- RuSn3Pb5 [Amm2]: PBEsol mean atomic volume 27 Å^3/atom
- MgAlInSnO6 [R3]: OFR2 mean atomic volume 11 Å^3/atom
- Au6CuSn12 [R-3]: r2SCAN+rVV10 mean atomic volume 25 Å^3/atom
- Zn3SSe2 [I-4m2]: r²SCAN mean atomic volume 22 Å^3/atom